With r²SCAN, we obtain for Na2KInF6 in Fm-3m a ρ_calc of 2.860 g/cm^3, an average nearest-neighbour interatomic distance of 2.326 Å, a lattice constant a of 9.000 Å and an average Na-site bond length (12 nearest neighbors) of 3.187 Å.

With PBE, we obtain for NaAgSc2Te2Se2 in P4/mmm an atomic volume of 24 Å³ per atom.